Formula  Space group  System  Method  Remark  Result
SiC  P63mc  Hf on Si's site at the quadruple Shockley stacking fault (4,4) on (0001), 4H polytype, Zhdanov numbers counted towards the Si face, charge 0  r²SCAN (VASP)  not checked against measurements  E_seg (site nearest the SF plane vs. bulk k site, negative = bound) 0.225 eV; E_seg at the lowest-energy site near the fault (referenced to the cubic site in the bulk, negative means bound) 0.010 eV
dried a-SiO2 slab with a free OH coverage of 1.4 nm⁻² and strained Si exposed at the surface  -  O atom (in C6H15O3Si; bonded to C and Si; one of 2 alike) of reacted Si(OEt)4 (split into C6H15O3Si (on O) and C2H5O (on Si)), adsorption density 0.69 nm⁻²  PBEsol ΔSCF on r²SCAN+rVV10 geometries  not checked against measurements; one small patch, and a learned potential made the glass; the surface is metastable, as it has a lower form; other products may be lower  O 1s XPS chemical shift with respect to gaseous tetraethyl orthosilicate (O bonded to C and Si) 0.07 eV